Simulation summary

Compound & Symmetry & Case & Method & Remark & Specific surface energy [J/m^2] \\
\hline
LaBrI2 & P21/m & (001) surface, slab thickness = 22.5 Å & SOGGA & doubtful: it includes the strain energy of another functional's geometry & 0.09 \\
BiSc2S & R-3m & (11-20) surface, slab thickness = 3.8 Å & DFT-r2SCAN & - & 0.75 \\